First-principles data

r²SCAN+D3(BJ)-ATM gives a neutral tin vacancy (V_Sn) in a sheet of SnPtS2Se2 (calculated in a cell of 36 atoms) (remark: doubtful) an electron affinity of 4.8 eV. r²SCAN gives the SrCaMgAsSb (100) surface [Cmc21, No. 36] (6.7 Å slab) an electron affinity of 3.2 eV. r²SCAN+rVV10 gives silicon-site aluminum (Al_Si) (next to 6 Fe, 1 Ir and 6 Si) in Fe3IrSi4 [R3, No. 146] (1 of 16 replaced) (remark: doubtful: the cells may differ in a second way, such as a distortion that only some of them made, so their differences needn't come from the stated change) a substitution energy of -0.1 eV. HSEsol gives the TiV5 (100) surface [Cmmm, No. 65] (4.3 Å slab) a work function of 4.5 eV.